Crystal; Case; Theory; Remark; Log10 of the net rate per site in s⁻¹, ignoring competing reactions (150 °C); Log10 of the net rate per site in s⁻¹, ignoring competing reactions (250 °C); Log10 of the net rate per site in s⁻¹, ignoring competing reactions (350 °C); Log10 of the net rate per site in s⁻¹, ignoring competing reactions (450 °C)
bare Ru(0001); "reaction C6H6N* + H2O → aniline + OH* at a full inhibitor layer of aniline (bound by aniline → C6H6N* + ½ H2; 1.9 per nm²), 1.57 nm² cell, gas at 10 Pa"; transition-state theory on rev-vdW-DF2//r²SCAN+rVV10; "r2SCAN+rVV10 missed its lab check on layers' densities and losses; the loss may only thin the layer"; -15.1; -10.7; -7.7; -5.6